First-principles data

## wurtzite gallium mononitride, fluorine incorporated on the nitrogen sublattice adjacent to manganese incorporated on the gallium sublattice, charge +1, spin 5/2, about Cs symmetry, nucleus: Ga with 4 N at 1.90 to 1.96 Å, 3.24 Å from the atom with the most spin
DD-PBE0 on HSE06 geometries results
remark: the isotropic part lacks core polarization
isotropic ⁶⁹Ga hyperfine coupling a: 10.0 MHz
axial ⁶⁹Ga hyperfine coupling b (A∥ = a + 2b): 0.78 MHz

## beta-Ga2O3 (C2/m), Ti on Ga's site next to a vacancy of Ga, charge +1, spin 1/2, on the Ga site with 4 O at a mean 1.84 Å and the Ga site with 4 O at a mean 1.84 Å, about C2 symmetry, nucleus: Ga with 6 O at 1.91 to 2.09 Å, 4.48 Å from the atom with the most spin, mean of 2 alike
r²SCAN on HSE06 geometries results
remark: the ground state is unsure; may be spin-contaminated; the isotropic part lacks core polarization; in a test radical the isotropic part was over 25% off the all-electron value
isotropic ⁶⁹Ga hyperfine coupling a: 36.2 MHz
axial ⁶⁹Ga hyperfine coupling b (A∥ = a + 2b): -0.21 MHz